Compound; Symmetry; System; Functional; Remark; CBM depth below vacuum [eV]; experiment
vacancy-ordered double perovskite rubidium hexachloropalladate(IV); -; (111) surface, 11.4 Å thick film; SCAN; -; 5.4; -
corundum-type In2O3; R-3c; (0001) surface, 9.8 Å film; r²SCAN; -; 4.9; In2O3 (Ia-3): electron affinity 4.5 eV
AgP2; P21/c; (001) surface, 7.2 Å film; GGA-PBE; -; 5.0; -
α-SnO; P4/nmm; sheet, 4 layers; PBE+D3; -; 4.0; SnO (P4/nmm): electron affinity 3.8 eV (printed film about 4 nm thick, UPS)
Cu3AlIn2O6; No. 12; (010) surface, 9.5 Å thick film; GGA-PBEsol; -; 3.9; -
brookite titania; No. 61; (010) surface, 13.9 Å thick film; GGA-PBE; -; 5.5; TiO2 (phase not stated): electron affinity 4.1 eV (from conduction band minimum versus vacuum)
skippenite (Bi2Se2Te); R-3m; sheet, 3 layers; GGA-PBEsol; -; 4.7; -
KSbSe2; No. 13; (001) surface, 6.3 Å thick film; r²SCAN; -; 3.7; -
zinc-blende cadmium(II) selenide; No. 216; (110) surface, 10.8 Å thick film; LDA; -; 4.6; CdSe (wurtzite, P63mc): electron affinity 4.95 eV (300 K)
MnZnSe2; No. 156; (11-20) surface, 6.1 Å thick film; LDA; -; 4.6; -
chalcopyrite copper gallium selenide; -; (110) surface, 8.0 Å thick film; PBE+U; -; 4.2; CuGaSe2 (I-42d): electron affinity 4 eV
In3P2As; I-4m2; (100) surface, 8.5 Å film; LAK; -; 3.9; -
WTiMoS6; No. 8; two-dimensional crystal, 2-layer-thick film; optB88-vdW; doubtful; 6.0; -
NaTaO3 (sodium tantalum oxide); No. 161; (11-20) surface, 11.0 Å thick film; PBE0@PBE; -; 2.6; -
Na2LiN3O6; Imm2; (010) surface, 15.4 Å film; GGA-PBEsol; -; 2.9; -
3R-MoS2; R3m; sheet, 3 layers; HSE06@PBE; doubtful; 4.0; MoS2 (P63/mmc): electron affinity 4 eV